Computed values

formula  space group  case  theory  remark  result
ordered Cd$_{0.25}$Hg$_{0.25}$Zn$_{0.5}$Te  Pmm2, No. 25  neutral zinc antisite on the cadmium site (Zn$_{\mathrm{Cd}}$), 32-atom supercell, elemental reference states  LDA  doubtful: it includes the strain energy of another functional's geometry  formation energy 0.14 eV
Ga2GeSe  I-42d  (110) surface, 6.1 Å film  HSE06  -  VBM depth below vacuum 5.11 eV
SrAu$_2$Zn$_2$  I4/mmm, No. 139  (100) slab, film 8.4 angstroms in thickness  PBEsol+D3(BJ)  -  vacuum work function 3.71 eV
Mg$_4$GaSn  P4/mmm, No. 123  (101) slab, film 11.4 angstroms in thickness  HISS  -  vacuum work function 3.75 eV
NbSn$_2$  I4/mmm, No. 139  (100) slab, film 9.1 angstroms in thickness  AM05  -  electronic density of states near the Fermi level (within about 0.2 eV) 0.831 states/eV per atom
Rh$_5$Cu  P4/mmm, No. 123  -  HSEsol  -  calculated energy band gap 0.00 eV
BaCuAs  I4$_1$md, No. 109  (100) slab, film 8.8 angstroms in thickness  optPBE-vdW  doubtful: it includes the strain energy of another functional's geometry  surface energy σ 0.90 J/m²
BaCa3Al8  P3m1  neutral Ca-on-Al antisite (site 2 of 4), 36-atom cell, from the pure elements  PBEsol  -  formation energy 0.81 eV
Nb$_2$PtGa$_3$  P6$_3$/mmc, No. 194  (10$\bar{1}$0) slab, film 13.4 angstroms in thickness  BEEF-vdW  -  vacuum work function 4.24 eV
LiLa2CuO2S2  P-4m2  Mg substituting for Cu, 1 in 4  AM05  doubtful: it includes the strain energy of another functional's geometry  substitution energy 0.43 eV
Y$_2$Rh$_3$Si  P6$_3$/mmc, No. 194  (10$\bar{1}$0) slab, film 4.7 angstroms in thickness  r2SCAN  -  surface energy σ 1.72 J/m²
Ca$_5$AuZn$_4$  P4/mmm, No. 123  (110) slab, film 10.2 angstroms in thickness  r2SCAN+D3(BJ)-ATM  -  vacuum work function 3.00 eV
YbCeSe$_3$  Cmcm, No. 63  (100) slab, film 4.0 angstroms in thickness  HSE06  doubtful: it includes the strain energy of another functional's geometry  surface energy σ 0.42 J/m²
KFeMo$_2$O$_8$  P$\bar{3}$m1, No. 164  (10$\bar{1}$0) slab, film 9.8 angstroms in thickness  r2SCAN  -  VBM depth below vacuum 5.84 eV
SrSnS2  Pmc21  O substituting for S (next to 4 Sn and 2 Sr), 1 in 16  MACE-MPA-0 (machine-learned potential)  -  substitution energy -1.11 eV
ordered In$_{0.8}$Ga$_{0.2}$Te$_{0.6}$Se$_{0.4}$  R$\bar{3}$m, No. 166  (11$\bar{2}$0) slab, film 8.4 angstroms in thickness  WC  -  electronic density of states near the Fermi level (within about 0.2 eV) 0.294 states/eV per atom